DFT results

## AlGaO3 (Cm, no. 8)
r²SCAN results
average Ga-site bond length (first coordination sphere): 1.929 angstrom